## C6H8KN5O2 (C2/c)
r²SCAN+rVV10 results
formation energy from the elements: -0.32 eV atom⁻¹